Q: What does r2SCAN molecular dynamics give for the recoil ejection of HfCl from the surface of aminated monoclinic HfO2(001), with 3.8 bridging NH2 and 3.8 bridging OH per nm², then modified (NH2 replaced by Cl: 0.9 per nm²) (kick along the outward normal to the group HfCl as a whole, which has 5 Hf-O bonds to the surface and whose Hf lies 2.54 Å below the highest atom, 1.06 nm² cell at 0 K) (remark: not checked against measurements; it probably comes clear as an ion, and the cost of making it neutral is counted; may be off, as the trajectory didn't conserve energy well; the threshold for a recoil of one of its atoms alone could be quite different)?
A: The recoil ejection threshold for Hf leaving as HfClO$_2$ is 16.9 eV.

Task: estimate the r2SCAN+rVV10 result for the etch step (*Ge)2(*GeI)GeI + HI(g) → (*Ge)2GeI2 + *GeHI (HI breaking the Ge-Ge dimer bond) on (100) germanium with a 2×1 dimer reconstruction and every dimer atom singly I-terminated (1.28 nm² cell) (remark: not checked against measurements).
Answer: pre-reaction adsorption energy (negative = favorable) -0.22 eV and energy of the product state with respect to the non-interacting reactants 1.14 eV

Q: What does r2SCAN+rVV10 give for the band of the Hf-O stretch of O bonded to Hf and La (mixed with the motion of the slab's own bonds; one mode per cell) at the reacting site after the step La-O-H* + Hf(NMe2)4 → La-O-Hf(NMe2)3* + HNMe2 (earlier: LaCp3 binds at O-H and loses Cp as CpH, then H2O replaces the grafted group's Cp with OH, releasing CpH (twice)) on α-cristobalite SiO$_2$(101) with a single-silanol density of 4.9 nm⁻² (1.6 nm² cell) (remark: such values missed their lab check in r2SCAN+rVV10; other bonds also changed, which the equation doesn't show; the product may have lower forms; less sure, as it couples to atoms that were held)?
A: The harmonic frequency is 731 1/cm and the harmonic band position after H → D exchange is 730 1/cm.

Task: estimate the DFT (r2SCAN) result for Pt_Si–H near the interface of HfO$_2$/SiO$_2$ on Si$_{0.75}$Ge$_{0.25}$(001) biaxially strained to Si (3.1 Å into the Si0.75Ge0.25 from interface 1, the upper (001) face of Si0.75Ge0.25 against SiO2) (remark: one site in one model; not checked against measurements).
Answer: final-minus-initial energy of the passivation reaction, exchanging atoms with molecular H$_2$, at E$_F$ = E$_v$ + E$_g$/2 of Si$_{0.75}$Ge$_{0.25}$ -0.15 eV

Q: What does LAK on r2SCAN geometries give for an O atom (bonded to 1 In and 2 Ga; 2.53 Å from the defect) at an O vacancy holding one H (charge +1; as H on metal; the missing O was bonded to 3 Ga; nearest metals Ga at 1.7 Å, Ga at 1.9 Å, Ga at 2.4 Å, Ga at 3.6 Å and Ga at 3.8 Å) in amorphous 1:4:1 indium-gallium-zinc oxide (remark: such values missed their lab check; a learned potential made the glass)?
A: The ¹⁷O quadrupolar coupling constant C_Q is 5.10 MHz.

Q: What does RPBE//rev-vdW-DF2 give for SiH$_3$SiH$_2$* on Mo$_3$Si(110) (Si-terminated) with 7.4 Br per nm² pre-adsorbed (1.35 nm² cell) (remark: the same calculation in rev-vdW-DF2 missed its lab check on clean surfaces; the layer rearranges into a higher form than its reference, and a lower one may exist; an adsorbed state may be short-lived; an adsorbate has partly split)?
A: The coverage-induced change in adsorption energy from the clean surface (positive if weaker) is 2.37 eV.

Q: What does PW6B95-D3(BJ)//ωB97X-D3(BJ) give for the gas-phase oxidative addition Rh(acac)(cod) + N2H4 → Rh(acac)(NH2)2(cod) (acac: acetylacetonate, cod: 1,5-cyclooctadiene) (remark: the same calculation in ωB97M-V missed its lab check on activation energies; spin-contaminated)?
A: The ΔH‡ (298 K, singlet path, vs. separated reactants) is 198.2 kJ/mol.

Q: What does r2SCAN on HSE06 geometries give for a H$_\text{i}$-Si$_\text{La}$ pair in hexagonal lanthanum oxide (P$\bar{3}$m1) (charge +1, spin 1/2, about C1 symmetry, nucleus: La with 7 O at 2.32 to 2.86 Å, 3.79 Å from the atom with the most spin) (remark: this charge is never the stable one; probably depends on the cell's size)?
A: The spin density integrated over the atom's Voronoi cell is 0.119 electrons.